We ran r²SCAN ΔSCF on a Ga atom (neighbours O at 1.84, 1.90 and 1.92 Å; H at 1.61 Å; nearest metal Zn at 3.08 Å; 1.62 Å from the defect) at an O vacancy holding two H (charge 0; as two H on metals; the missing O was bonded to 2 Ga and 1 Zn; nearest metals Zn at 1.8 Å, Ga at 2.0 Å, Ga at 2.2 Å, In at 3.6 Å and Zn at 3.7 Å) in non-crystalline InGaZnO4 formed by cooling at 270 kelvin per picosecond (remark: not checked against measurements; a learned potential made the glass; includes a lasting rearrangement of the glass) and found that its XPS chemical shift ΔEb of the Ga 2p level relative to its mean in the defect-free film is 0.05 eV.